Q: What does DFT (r2SCAN) give for Fe substituting for Mo in a sheet of ZnMoF6 (1 in 4)?
A: The unit-cell parameter a is 6.220 Å, the unit-cell parameter b is 7.937 Å, the vertical distance between the top and bottom atoms is 2.528 Å, the average bond length at the dopant site (6 nearest neighbors) is 1.947 Å and the relative variation of the area per atom is -1.631 %.